Task: estimate the r2SCAN molecular dynamics result for the recoil ejection of CuCl from the surface of initially bare Cu(111), then modified (added Cl: 4.6 per nm²) (kick along the outward normal to the group CuCl as a whole with ligands that it shared with its neighbours, which has 9 Cu-Cu and 2 Cl-Cu bonds to the surface and whose Cu lies 1.82 Å below the highest atom, 0.66 nm² cell at 0 K, one trajectory after a recoil of 5.135 eV).
Answer: CuCl displacement along the outward normal at t = 16.71 fs 0.520 Å, CuCl displacement along the outward normal at t = 34.4 fs 1.02 Å, CuCl displacement along the outward normal at t = 56.17 fs 1.57 Å, CuCl displacement along the outward normal at t = 79.01 fs 2.06 Å, CuCl displacement along the outward normal at t = 106.93 fs 2.55 Å and CuCl displacement along the outward normal at t = 142.66 fs 3.05 Å